Computed values

transition-state theory on r2SCAN+rVV10 predicts that H2O adsorbed on a full inhibitor layer of butyltrihydroxysilane (bound by Si(nBu)(OH)3 + H* → SiC4H11O2* + H2O; 2.8 per nm²) on amorphous SiO₂ surface bearing 4.1 OH groups per nm² (1.45 nm² cell, gas at 10 Pa) (remark: this method missed its lab check on layers' densities and losses; one patch of a glass that a learned potential made; the slab has a lower form) has a log10(equilibrium coverage) of the molecularly adsorbed species at 250 °C, as a fraction of sites and with reactions neglected of -4.4.

transition-state theory on rev-vdW-DF2//r2SCAN+rVV10 gives tetrakis(dimethylamido)hafnium adsorbed on a full inhibitor layer of butyltrihydroxysilane (bound by Si(nBu)(OH)3 → SiC4H11O3* + ½ H2; 5.1 per nm²) on bare Ru(0001) (1.57 nm² cell, gas at 10 Pa) (remark: not checked against measurements; with estimated vibrations) a log10(equilibrium coverage) of the molecularly adsorbed species at 250 °C, as a fraction of sites and with reactions neglected of -10.6.

transition-state theory on ωB97M-V//r2SCAN+rVV10 gives tricarbonyl(2,3-dimethylbutadiene)ruthenium adsorbed on amorphous InGaZnO4 with 6.9 OH per nm² (1.16 nm² cell, gas at 10 Pa) (remark: not checked against measurements; one patch of a glass that a learned potential made; the slab has a lower form) a log10(equilibrium coverage) of the molecularly adsorbed species at 250 °C, as a fraction of sites and with reactions neglected of -6.0.

transition-state theory on rev-vdW-DF2//r2SCAN+rVV10 gives (dimethylamino)dimethyl(octyl)silane adsorbed on bare TiN(100) (1.78 nm² cell, gas at 10 Pa) (remark: not checked against measurements; crowded by its periodic images) a log10(equilibrium coverage) of the molecularly adsorbed species at 250 °C, as a fraction of sites and with reactions neglected of -3.0.

transition-state theory on optB88-vdW//r2SCAN+rVV10 predicts that tetrakis(dimethylamido)hafnium adsorbed on (-111) facet of monoclinic HfO₂ bearing 2.3 terminal and 6.9 bridging chlorine atoms per square nanometer (1.31 nm² cell, gas at 10 Pa) (remark: not checked against measurements; includes the strain of a crowded layer) has a log10(equilibrium coverage) of the molecularly adsorbed species at 250 °C, as a fraction of sites and with reactions neglected of -7.3.

transition-state theory on rev-vdW-DF2//r2SCAN+rVV10 gives HfCl4 adsorbed on a full inhibitor layer of pyridine (bound by pyridine → C5H4N* + H*; 2.0 per nm²) on amorphous MoO₃ with 4.1 OH/nm² (model of the native oxide on Mo) (1.46 nm² cell, gas at 10 Pa) (remark: not checked against measurements; its electronic state is in doubt; one patch of a glass that a learned potential made; with estimated vibrations) a log10(equilibrium coverage) of the molecularly adsorbed species at 250 °C, as a fraction of sites and with reactions neglected of 0.0.

transition-state theory on optB88-vdW//r2SCAN+rVV10 gives tetraisopropoxohafnium adsorbed on a full inhibitor layer of acetic acid (bound by AcOH → C2H3O2* + ½ H2; 6.7 per nm²) on Cu (111), bare (1.48 nm² cell, gas at 10 Pa) (remark: not checked against measurements; with estimated vibrations) a log10(equilibrium coverage) of the molecularly adsorbed species at 250 °C, as a fraction of sites and with reactions neglected of -6.6.

transition-state theory on rev-vdW-DF2//r2SCAN+rVV10 predicts that bis(cyclopentadienyl)dimethylhafnium adsorbed on a full inhibitor layer of aniline (bound by aniline → C6H6N* + ½ H2; 2.7 per nm²) on W (110), bare (1.48 nm² cell, gas at 10 Pa) (remark: not checked against measurements; its electronic state is in doubt; with estimated vibrations) has a log10(equilibrium coverage) of the molecularly adsorbed species at 250 °C, as a fraction of sites and with reactions neglected of -7.8.

transition-state theory on optB88-vdW//r2SCAN+rVV10 gives bis(ethylcyclopentadienyl)ruthenium adsorbed on a full inhibitor layer of octylphosphonic acid (bound by OctPO3H2 + NH2* → PC8H18O3* + NH3; 4.3 per nm²) on amorphous Si₃N₄ film surface with NH₂ and NH site densities of 4.3 and 4.3 nm⁻², respectively (1.16 nm² cell, gas at 10 Pa) (remark: not checked against measurements; one patch of a glass that a learned potential made; the slab has a lower form; with estimated vibrations) a log10(equilibrium coverage) of the molecularly adsorbed species at 250 °C, as a fraction of sites and with reactions neglected of -7.3.